PBEsol (partly with r2SCAN force constants) + T-matrix gives interstitial Li in wurtzite BeO [P63mc] (charge +1) (remark: not checked against measurements; the defect's scattering is probably a little low; a charged defect's resonance can depend on the cell's size) a ν_res, lowest resonant scattering frequency of phonons, sharp or broad, from phase shifts of 14 THz.

r2SCAN+rVV10 gives the ligand transfer O* + Htfac → O-H* + tfac* (tfac = trifluoroacetylacetonate), which hands tfac to a top Zr atom (originally bonded to 6 O) on clean (-111)-oriented slab of monoclinic ZrO2 (1.33 nm² slab cell) (remark: not checked against measurements) an adsorption energy of the reactant in the initial state, negative when bound of -1.42 eV, a reaction energy relative to the separated reactants of -2.46 eV and an energy change of reaction from isolated reactants to product, with the surface in its lowest-energy structure found of -2.80 eV.

r2SCAN with HSE06 band edges predicts that the point defect Co(Al) in InAl3P4 [No. 215] (chemically ordered alloy, growth conditions giving the lowest formation energy, Δμ(Co) = -0.53 eV, Δμ(Al) = -0.98 eV with respect to elemental Co and Al) (remark: the defect may not keep this charge in a larger cell; not checked against measurements) has an E_form at the VBM (q = +3) of 2.54 eV.

r2SCAN+rVV10 predicts that rutile-type TiO2 with 2 substitutional W and 1 vacancy, both on the Ti sublattice, per 16 formula units (lowest arrangement found, stress-free, space group Fmmm) (remark: not checked against measurements) has a calculated E_gap of 2.29 eV.

DFT-r2SCAN gives the C(O)–Si(Al) center in alpha-Al2O3 (most favourable atomic arrangement for each defect charge) (remark: not checked against measurements) a lowest principal value of the force dipole tensor at defect charge q = -1, Fermi level at the top of the valence band (positive when it dilates the crystal) of 1.4 eV, a middle principal elastic dipole moment at charge -1, Fermi level at VBM (sign convention: positive expands the crystal) of 9.7 eV and a P1 in the -1 charge state for EF = Ev (elastic dipole principal values ordered P1 ≥ P2 ≥ P3, positive for dilatation of the crystal) of 13.3 eV.

r2SCAN+rVV10 predicts that a single Ge adatom on Ru(10-10) (remark: not checked against measurements; the slab's magnetism may be an artefact) has an energy of adsorption from the free atom (negative for stable adsorption) of -5.829 eV.

HISS gives the point defect v(Ga) in beta-Ga2O3 (Ga site with 4 O ligands, mean bond length 1.84 Å, net spin moment 1 μB when the charge is 0 and 2 μB when it is -1, metastable geometry at charge 0) (remark: one charge is never the lowest (negative U); may be a broken-symmetry spin state; the carrier's state changes on the way, so the curve is extrapolated; from an extrapolated curve; such barriers missed their lab check, and real ones can be far lower) an electron capture barrier Eb (classical, CCD, initial charge state q = 0) of 0.60 eV.

DFT-PBEsol gives ferroelectric orthorhombic (Pca2_1) HfO2 with 3.12% uncompensated oxygen vacancies (per O site) (pseudomorphic to the polar phase's (111) plane biaxially strained by +2%, adopting its own minimum-energy orientation, Hf32O62 cell) (remark: not checked against measurements) a shortest lattice parameter of the pseudocubic cell of 5.055 Å, a pseudocubic lattice parameter bpc, with apc ≤ bpc ≤ cpc of 5.059 Å and a largest pseudocubic lattice parameter of 5.273 Å.

LAK on r2SCAN geometries gives a Zn atom (bonded to 4 O; 3.32 Å from the defect) at an O vacancy (charge +2; the missing O was bonded to 4 Zn; nearest metals Zn at 1.9 Å, Zn at 2.2 Å, Zn at 2.5 Å, Zn at 2.5 Å and Zn at 3.3 Å) in amorphous ternary oxide containing indium and zinc in a mole ratio of 1 to 5 (remark: such values missed their lab check; a learned potential made the glass) an electric quadrupole interaction constant C_Q(⁶⁷Zn) of -7.7 MHz.

DD-PBE0 on HSE06 geometries predicts that the N(O)–Si(Hf) center in HfZrO4 [No. 7] (polar orthorhombic phase, Hf and Zr in alternate (001) planes, charge +2, spin 1/2, on the O site with 2 Hf and 2 Zr at a mean 2.19 Å, about C1 symmetry, nucleus: O with 1 Si at 1.64 Å, 1 Hf at 2.16 Å and 1 Zr at 2.41 Å, 2.54 Å from the atom with the most spin) has an isotropic ¹⁷O hyperfine constant A_iso of -4.68 MHz, an A_dip(¹⁷O) (A∥ = A_iso + 2A_dip) of -3.06 MHz, a quadrupolar coupling constant χ of oxygen-17 of -3.89 MHz and a Voronoi atomic spin population ρ of 0.017 electrons.

DFT-r2SCAN gives Hf at the Rh Σ3 (112)[1-10] symmetric tilt GB (fcc) (area per solute atom of 0.71 nm²) (remark: not checked against measurements) a segregation energy to the free surface, referenced to a substitutional solute in bulk Rh, without solute migration to another surface site after cleavage (negative favours segregation) of -0.22 eV.

a mean-field microkinetic model on r2SCAN+rVV10//rev-vdW-DF2 (worse than guessing on published processes) gives thermal ALD of TiSi2 on Si/Ti-terminated C54-TiSi2(131) (axes a < b < c) from Ti(N(CH3)2)4, then SiHCl3, then H2 (doses: 10 Pa for 2 s then 100 Pa for 10 s then 100 Pa for 10 s, with 5 s purges) (remark: this model missed its lab check; the model has no sink for the precursor's carbon, so any that stays limits growth; some by-products' volatility is assumed; saturation is unsure, as dense layers rebuild the surface; no growth of TiSi2, with solid Si3N4 favoured; that may be false, as this functional puts deposition too far uphill) a net Si GPC at 200 °C of 0.00 atoms/nm², a net Ti GPC at 200 °C of 0.00 atoms/nm², a net Si GPC at 300 °C of 0.072 atoms/nm², a net Ti GPC at 300 °C of 0.036 atoms/nm², a net Si GPC at 400 °C of 0.013 atoms/nm² and a net Ti GPC at 400 °C of 0.0064 atoms/nm².